1. (111)-oriented RhIn2 surface (Fm-3m, no. 225), 7.2 Å thick layer: DFT-PBEsol work function 4.22 eV
2. (110)-oriented MoPt2Ag surface (P4/mmm, no. 123), 5.9 Å thick layer: DFT-PBEsol work function 4.94 eV